Simulation summary

SevenNet-l3i5 (machine-learned potential) gives zeta-phase Ta4C3 a bulk modulus B of 277 GPa.

r2SCAN predicts that Al4 As3 In1 N2 (I-4m2) has a bulk modulus B of 100 GPa.

SevenNet-0 (machine-learned potential) predicts that C1 Cr2 N2 Nb2 (Imm2) has a bulk modulus B of 242 GPa.

MACE-MPA-0 (machine-learned potential) predicts that B2 Co1 Fe1 (Imma) has a bulk modulus B of 261 GPa.

r2SCAN gives Hf2Ni2GaBi (P-4m2) (on the lattice of Hf2Pt2GaBi) a bulk modulus B of 65 GPa.

r2SCAN gives MgMnCuPt (F-43m) (remark: not the ground state) a bulk modulus B of 119 GPa.

r2SCAN predicts that Ge3 Y1 (I4/mmm) has a bulk modulus B of 64 GPa.

r2SCAN predicts that ScTi3P2 (I4mm) has a bulk modulus B of 137 GPa.

PBEsol gives Ag1 Al5 In1 (P4/mmm) a bulk modulus B of 69 GPa.

SevenNet-0 (machine-learned potential) predicts that Ca3 O5 Si1 (I4/mcm) has a bulk modulus B of 95 GPa.

PBEsol gives Hf1 S6 Zr5 (P-62m) a bulk modulus B of 130 GPa.

PBEsol gives Cs1 Sb1 Sn1 (P63mc) a bulk modulus B of 23 GPa.

PBEsol predicts that ordered Li0.5Na0.5BiTe2 (P2/m) has a bulk modulus B of 31 GPa.

PET-OMat-S (machine-learned potential) predicts that Fe6CoNi5 (P2/m) has a bulk modulus B of 164 GPa.

SG4 predicts that Br1 Li6 O5 P1 (F-43m) has a bulk modulus B of 61 GPa.

PBEsol gives Pd3 Se4 (Fd-3m) a bulk modulus B of 103 GPa.

MACE-MPA-0 (machine-learned potential) predicts that Ca2Ta2O7 (Fd-3m) has a bulk modulus B of 144 GPa.

PBEsol predicts that Cu6 Ge1 Mg1 (P4/mmm) has a bulk modulus B of 131 GPa.

LDA gives Ag2 Cl6 Zr1 (R-3) a bulk modulus B of 33 GPa.

MACE-MPA-0 (machine-learned potential) gives Fe3 Ru5 (P2/m) a bulk modulus B of 221 GPa.

SevenNet-0 (machine-learned potential) predicts that Al1 Ni1 Pt1 (P3m1) has a bulk modulus B of 181 GPa.

MACE-MPA-0 (machine-learned potential) gives Cr1 Cu5 P1 (P4/mmm) (remark: not the ground state) a bulk modulus B of 120 GPa.

MACE-MPA-0 (machine-learned potential) predicts that Cu1 Ge2 La1 Ni1 (I-4m2) has a bulk modulus B of 94 GPa.

PET-OMat-S (machine-learned potential) gives ordered Cd0.5Hg0.5Se0.875Te0.125 (Pmm2) a bulk modulus B of 41 GPa.

SevenNet-0 (machine-learned potential) predicts that Co2 Fe1 Mn1 Pd4 (Pmm2) has a bulk modulus B of 118 GPa.

MEAM (force field) predicts that Fe2 Mn1 (Fmmm) has a bulk modulus B of 162 GPa.

PET-OMAD-S (machine-learned potential) predicts that AuAlSe2 (R-3m) has a bulk modulus B of 65 GPa.

PET-MAD-S 1.6 (machine-learned potential) gives Mo2 Pt1 W1 (Amm2) a bulk modulus B of 247 GPa.

SevenNet-l3i5 (machine-learned potential) gives Cu6 Lu1 S8 (Fm-3m) a bulk modulus B of 73 GPa.

HSE06 gives ordered Sr0.5Ca0.5Pt3Al2 (P6/mmm) a bulk modulus B of 140 GPa.

MACE-MPA-0 (machine-learned potential) predicts that Ge2 Pt1 Sr1 (R-3m) has a bulk modulus B of 68 GPa.

SevenNet-l3i5 (machine-learned potential) predicts that Al3 Pt1 Ru2 (P4/mmm) has a bulk modulus B of 204 GPa.